Simulation summary

| Formula | Space group | Case | Theory | Remark | Result |
|---|---|---|---|---|---|
| W4BC | P2/c | +0.75% biaxial strain in the (100) plane | OFR2 | - | density of electronic states g(E) within roughly 0.4 eV on either side of the Fermi level 0.443 states/eV per atom |
| Mo3TiTe8 | No. 12 | - | r²SCAN+rVV10 | - | density of electronic states g(E) within roughly 0.4 eV on either side of the Fermi level 0.461 states/eV per atom |
| NbS2 | P63/mmc | - | OFR2 | - | density of electronic states g(E) within roughly 0.4 eV on either side of the Fermi level 0.594 states/eV per atom |
| ZnVO3 | No. 15 | AFM, alternating (001) planes | GGA-PBEsol | - | density of electronic states g(E) within roughly 0.4 eV on either side of the Fermi level 0.590 states/eV per atom; maximum spin magnetic moment on a single atom 1.153 Bohr magnetons; energy relative to the ferromagnetically initialized configuration 76.18 meV per V atom |
| SrLi2Y3S6 | No. 12 | - | DFT-LDA | - | density of electronic states g(E) within roughly 0.4 eV on either side of the Fermi level 0.239 states/eV per atom |
| VW2Pd12 | No. 87 | - | r²SCAN | - | density of electronic states g(E) within roughly 0.4 eV on either side of the Fermi level 0.741 states/eV per atom |
| Ti5B6 | No. 65 | - | r²SCAN | - | density of electronic states g(E) within roughly 0.4 eV on either side of the Fermi level 0.429 states/eV per atom |
| TaNb2WS8 | No. 187 | - | MS2 | - | density of electronic states g(E) within roughly 0.4 eV on either side of the Fermi level 0.511 states/eV per atom |
| Sr3Fe2O4F2 | I4/mmm | - | GGA-PBEsol | - | density of electronic states g(E) within roughly 0.4 eV on either side of the Fermi level 0.386 states/eV per atom; spin polarization near the Fermi level -60.30 %; Voigt–Reuss–Hill shear modulus 42.11 GPa; Hill-averaged Young's modulus 109.8 GPa; single-crystal elastic constant C11 188.4 GPa; single-crystal elastic constant C12 32.25 GPa |
| alpha-IrSn4 | - | - | r²SCAN+rVV10 | - | density of electronic states g(E) within roughly 0.4 eV on either side of the Fermi level 0.234 states/eV per atom |
| Sn5SiGe6 | P3m1 | -3% biaxial strain in the (0001) plane, other dimensions held | GGA-PBEsol | - | density of electronic states g(E) within roughly 0.4 eV on either side of the Fermi level 0.104 states/eV per atom; E(ε) − E(0) 23.91 meV per atom; average in-plane stress (tensile positive) -4.853 GPa |
| FePt3Pd8 | No. 10 | - | r²SCAN | - | density of electronic states g(E) within roughly 0.4 eV on either side of the Fermi level 1.065 states/eV per atom; spin polarization near the Fermi level -23.28 %; maximum spin magnetic moment on a single atom 3.517 Bohr magnetons |
| Lu6P2SbAs3 | No. 8 | - | GGA-PBEsol | - | density of electronic states g(E) within roughly 0.4 eV on either side of the Fermi level 0.162 states/eV per atom |
| In7PN4Sb2 | R3m | - | GAM | - | density of electronic states g(E) within roughly 0.4 eV on either side of the Fermi level 0.244 states/eV per atom |
| spinel ZnTi2O4 | - | ε_biax = -1% in the (111) plane | r²SCAN | - | density of electronic states g(E) within roughly 0.4 eV on either side of the Fermi level 0.561 states/eV per atom; E(ε) − E(0) 1.643 meV per atom; average in-plane stress (tensile positive) -2.397 GPa |
| Ta3W13 | No. 38 | under uniaxial strain of -2% in the [010] direction | GGA-PBEsol | - | density of electronic states g(E) within roughly 0.4 eV on either side of the Fermi level 0.404 states/eV per atom; E(ε) − E(0) 6.915 meV per atom; uniaxial stress (+ tensile, − compressive) -6.992 GPa |
| C10H4Sb2S2 | No. 14 | - | rVV10 | - | density of electronic states g(E) within roughly 0.4 eV on either side of the Fermi level 0.103 states/eV per atom |
| CuSnSiP3 | No. 8 | - | WC | - | density of electronic states g(E) within roughly 0.4 eV on either side of the Fermi level 0.182 states/eV per atom |
| Ti4MoGeSi2 | No. 65 | - | HSE | - | density of electronic states g(E) within roughly 0.4 eV on either side of the Fermi level 0.539 states/eV per atom |
| NiAg8In5 | No. 38 | - | r²SCAN | - | density of electronic states g(E) within roughly 0.4 eV on either side of the Fermi level 0.328 states/eV per atom |
| ordered TiMo0.5W0.5Ag3Al3 | No. 69 | under uniaxial strain of +2.4% in the [010] direction | mBEEF | - | density of electronic states g(E) within roughly 0.4 eV on either side of the Fermi level 0.641 states/eV per atom |
| ordered InSnSb0.25As0.75 | No. 215 | - | AM05 | doubtful | density of electronic states g(E) within roughly 0.4 eV on either side of the Fermi level 0.339 states/eV per atom |
| FePdB2 | No. 74 | non-spin-polarized | r²SCAN | - | density of electronic states g(E) within roughly 0.4 eV on either side of the Fermi level 0.587 states/eV per atom |
| Nb2VPt | No. 131 | moments aligned ferromagnetically | optB86b-vdW | - | density of electronic states g(E) within roughly 0.4 eV on either side of the Fermi level 1.168 states/eV per atom; spin polarization near the Fermi level 3.77 %; maximum spin magnetic moment on a single atom 0.217 Bohr magnetons |